Computed values

* (0001) face of beta-Si3N4 bearing 6.0 NH2 and 6.0 NH species per square nanometre, surface N atom (bonded to H and Si, and to Si of the adsorbate; donating an H bond to N; level with the adsorbate-free surface's top heavy atom) beside the adsorbed product of the step N-H* + SiI4 → N-SiI3* + HI, at a coverage of 0.67/nm²: HSE06 ΔSCF on r2SCAN+rVV10 geometries (remark: its lab check passed, but had no case like this; the product may have lower forms) core-level N 1s binding energy (from the vacuum level of the adsorbate-free surface, calibrated to one measured line) 401.66 eV, core-level N 1s binding-energy shift (relative to the substrate's own line) 1.22 eV
* bare AlN(10-10), surface N atom (bonded to 3 Al, and to Ga of the adsorbate; level with the adsorbate-free surface's top heavy atom) beside intact adsorbed GaEt3, coverage 1.08 per nm²: r2SCAN ΔSCF on r2SCAN+rVV10 geometries (remark: its lab check passed, but had no case like this; at best metastable, as a reacted form is lower) core-level N 1s binding energy (from the vacuum level of the adsorbate-free surface, calibrated to one measured line) 401.04 eV, core-level N 1s binding-energy shift (relative to the substrate's own line) -0.07 eV, initial-state part of the N 1s shift (relative to the substrate's own line) -0.04 eV, final-state (screening) part of the N 1s shift (relative to the substrate's own line) -0.03 eV
* monoclinic HfO2(-111) hydroxylated to 2.3 bridged and 2.3 terminal OH groups/nm², N atom (in C6H19N3OTa; bonded to 2 C and Ta; accepting an H bond from O; one of 2 alike) of the adsorbed product of the step O-Ta(NMe2)4* + H2O → O-Ta(NMe2)3(OH)* + HNMe2 (earlier: Ta(NMe2)5 binds at O-H and loses NMe2 as HNMe2), at a coverage of 0.76/nm²: r2SCAN ΔSCF on r2SCAN+rVV10 geometries (remark: its lab check passed, but had no case like this; the product may have lower forms) core-level N 1s binding energy (from the vacuum level of the adsorbate-free surface, calibrated to one measured line) 403.08 eV
* α-cristobalite SiO2(101) surface with 4.9 single silanol groups per nm², N atom (in C2H9N2Si; bonded to 2 H and Si; accepting an H bond from O, donating an H bond to O) of the adsorbed product of the step O-SiH(NMe2)2* + NH3 → O-SiH(NH2)(NMe2)* + HNMe2 (earlier: SiH(NMe2)3 binds at O-H and loses NMe2 as HNMe2), at a coverage of 0.61/nm²: r2SCAN ΔSCF on r2SCAN+rVV10 geometries (remark: its lab check passed, but had no case like this; the product may have lower forms) core-level N 1s binding energy (from the vacuum level of the adsorbate-free surface, calibrated to one measured line) 404.81 eV